Within r2SCAN, monoclinic Ca₂IrAlO₆ in C2/m (fixed Ca₂IrGaO₆ cell) is found to have a magnetization M of 0.20 μB per atom.
Within MACE-MPA-0 (machine-learned potential), rhombohedral Tl₂O₆BrCl in R3m is found to have an E_form of -0.46 eV/atom.